First-principles data

compound & symmetry & system & method & remark & result \\
\hline
potassium copper chloride KCuCl2 & R-3m & +2% biaxial strain in the (0001) plane, other dimensions held & GGA-PBEsol & - & total energy per atom referenced to zero strain 1.151 meV atom⁻¹; avg. in-plane stress (+ = tension) 0.347 GPa \\
magnesium zinc oxide Mg5ZnO6 & P-6m2 & +1% biaxial strain in the (11-20) plane & r²SCAN & - & total energy per atom referenced to zero strain 1.172 meV atom⁻¹; avg. in-plane stress (+ = tension) 1.954 GPa \\
intermetallic BaCu2Al & R-3m & - & r²SCAN & - & density of electronic states g(E) within roughly 0.2 eV on either side of the Fermi level 0.479 states/eV per atom; mean Fermi speed 6.019 10⁵ m/s \\
ThCr2Si2-type SrCo2Si2 & I4/mmm & +1% biaxial strain in the (001) plane & GGA-PBEsol & without LO-TO splitting & highest optical phonon frequency at Γ 388 cm⁻¹ \\
KInC2O6 & R-3 & - & AM05 & - & calculated direct gap Eg,dir 4.070 eV \\
LiLaRhSb & F-43m & - & HSE & - & calculated band gap 0.99 eV \\
intermetallic Pt2Fe7 & P-31m & - & GGA-PBEsol & doubtful: the cells may be in different spin or electronic states, so their differences needn't come from the stated change; without LO-TO splitting & highest optical phonon frequency at Γ 269 cm⁻¹ \\
ordered Mo0.5W0.5Au5 & C2/m & - & AM05 & doubtful: it includes the strain energy of another functional's geometry & formation energy per atom 0.32 eV/atom \\